Computed values

[ωB97M(2)//PBE0-D3(BJ)] gas-phase reaction NbF4(NEtMe) → NbF4 + NEtMe (remark: not checked against measurements): enthalpy of bond dissociation at 298 K = 308.5 kJ mol⁻¹
[r²SCAN-D4//PBE0-D3(BJ)] the gas-phase reaction Ga(triaz) → Ga + triaz, triaz: 1,3-diisopropyltriazenido (remark: not checked against measurements): enthalpy of bond dissociation at 298 K = 311.9 kJ mol⁻¹
[CCSD(T)//PBE0-D3(BJ)] gas-phase reaction Ti(NMe2)4 → Ti(NMe2)3 + NMe2 (remark: not checked against measurements): enthalpy of bond dissociation at 298 K = 350.7 kJ mol⁻¹
[PBE0-D3(BJ)] gas-phase reaction NbO(OtBu)3 → NbO(OtBu)2 + OtBu (remark: not checked against measurements): enthalpy of bond dissociation at 298 K = 450.4 kJ mol⁻¹, entropy of reaction, ΔS_rxn (T = 298 K, P = 1 bar) = 214 J/(mol K)
[CCSD(T)//PBE0-D3(BJ)] gas-phase reaction AuMe3(thf) → AuMe3 + THF, thf: tetrahydrofuran: enthalpy of bond dissociation at 298 K = 81.5 kJ mol⁻¹
[ωB97M(2)//PBE0-D3(BJ)] gas-phase reaction GeF2(OH)2 → GeF2(OH) + OH (remark: not checked against measurements): enthalpy of bond dissociation at 298 K = 440.2 kJ mol⁻¹
[r²SCAN-D4//PBE0-D3(BJ)] gas-phase reaction WCl(NMe2)5 → WCl(NMe2)4 + NMe2 (remark: not checked against measurements): enthalpy of bond dissociation at 298 K = 197.0 kJ mol⁻¹
[ωB97M-V//PBE0-D3(BJ)] gas-phase reaction NbBr → Nb + Br (remark: not checked against measurements; spin-orbit coupling is treated only roughly): enthalpy of bond dissociation at 298 K = 365.7 kJ mol⁻¹, reaction Gibbs energy, ΔrG, at T = 298 K and p = 1 bar = 339 kJ mol⁻¹, reaction Gibbs energy, ΔrG, at T = 500 K and p = 1 bar = 320 kJ mol⁻¹, reaction Gibbs energy, ΔrG, at T = 700 K and p = 1 bar = 301 kJ mol⁻¹
[ωB97M(2)//PBE0-D3(BJ)] gas-phase reaction AlCl2(OPh) → AlCl2 + OPh (remark: not checked against measurements): enthalpy of bond dissociation at 298 K = 401.6 kJ mol⁻¹
[r²SCAN-D4//PBE0-D3(BJ)] gas-phase reaction TiCpCl3 → TiCpCl2 + Cl: enthalpy of bond dissociation at 298 K = 375.9 kJ mol⁻¹
[CCSD(T)//PBE0-D3(BJ)] gas-phase reaction Pb(NEtMe)2 → Pb(NEtMe) + NEtMe (remark: not checked against measurements): enthalpy of bond dissociation at 298 K = 196.1 kJ mol⁻¹
[r²SCAN-D4//PBE0-D3(BJ)] gas-phase reaction SiMe(NH2)3 → Si(NH2)3 + Me: enthalpy of bond dissociation at 298 K = 361.0 kJ mol⁻¹
[ωB97M(2)//PBE0-D3(BJ)] gas-phase reaction PH2(CF3) → PH2 + CF3: enthalpy of bond dissociation at 298 K = 307.6 kJ mol⁻¹
[PBE0-D3(BJ)] the gas-phase reaction GeI → Ge + I (remark: spin-orbit coupling is treated only roughly): enthalpy of bond dissociation at 298 K = 278.4 kJ mol⁻¹, entropy of reaction, ΔS_rxn (T = 298 K, P = 1 bar) = 84 J/(mol K)
[ωB97M-V//PBE0-D3(BJ)] gas-phase reaction Sn(OH)2 → Sn(OH) + OH (remark: not checked against measurements): enthalpy of bond dissociation at 298 K = 399.9 kJ mol⁻¹, reaction Gibbs energy, ΔrG, at T = 298 K and p = 1 bar = 356 kJ mol⁻¹, reaction Gibbs energy, ΔrG, at T = 500 K and p = 1 bar = 327 kJ mol⁻¹, reaction Gibbs energy, ΔrG, at T = 700 K and p = 1 bar = 298 kJ mol⁻¹
[CCSD(T)//PBE0-D3(BJ)] gas-phase reaction NbCl5(OH2) → NbCl5 + H2O (remark: not checked against measurements): enthalpy of bond dissociation at 298 K = 62.4 kJ mol⁻¹
[CCSD(T)//PBE0-D3(BJ)] gas-phase reaction Ag(nacnac) → Ag + nacnac, nacnac: N,N'-dimethyl-2,4-pentanediiminato (remark: not checked against measurements): enthalpy of bond dissociation at 298 K = 222.1 kJ mol⁻¹
[PBE0-D3(BJ)] gas-phase reaction Ge(SMe)4 → Ge(SMe)3 + SMe (remark: not checked against measurements): enthalpy of bond dissociation at 298 K = 294.3 kJ mol⁻¹, entropy of reaction, ΔS_rxn (T = 298 K, P = 1 bar) = 191 J/(mol K)
[ωB97M(2)//PBE0-D3(BJ)] gas-phase reaction TiMe(OMe)3 → TiMe(OMe)2 + OMe (remark: not checked against measurements): enthalpy of bond dissociation at 298 K = 424.9 kJ mol⁻¹
[CCSD(T)//PBE0-D3(BJ)] gas-phase reaction BiH2(NEtMe) → BiH2 + NEtMe (remark: not checked against measurements): enthalpy of bond dissociation at 298 K = 170.1 kJ mol⁻¹
[ωB97M(2)//PBE0-D3(BJ)] gas-phase reaction Fe(dmp)2 → Fe(dmp) + dmp, dmp: 3-dimethylaminopropyl (remark: not checked against measurements; a ground state's spin is unsure): enthalpy of bond dissociation at 298 K = 327.9 kJ mol⁻¹
[r²SCAN-D4//PBE0-D3(BJ)] gas-phase reaction Ge(dmamp)2 → Ge(dmamp) + dmamp, dmamp: 1-dimethylamino-2-methyl-2-propoxo (remark: not checked against measurements): enthalpy of bond dissociation at 298 K = 358.9 kJ mol⁻¹
[ωB97M(2)//PBE0-D3(BJ)] gas-phase reaction In(CF3)Cl2 → InCl2 + CF3 (remark: not checked against measurements): enthalpy of bond dissociation at 298 K = 231.0 kJ mol⁻¹
[r²SCAN-D4//PBE0-D3(BJ)] gas-phase reaction PtMe2(tmeda) → PtMe2 + tmeda, tmeda: tetramethylethylenediamine (remark: not checked against measurements): enthalpy of bond dissociation at 298 K = 202.2 kJ mol⁻¹